{"compound": "a-Hf0.5Zr0.5O2/a-SiO2 interface with a nearby oxygen vacancy", "system": "at a depth of 1.2 Å in amorphous Hf0.5Zr0.5O2 from interface 1", "method": "HISS", "remark": "one site in one model; a metastable level in HSE06; the same calculation in HSE06 missed its lab check", "+1/0 CTL referenced to the VBM of amorphous Hf0.5Zr0.5O2 [eV]": 4.37}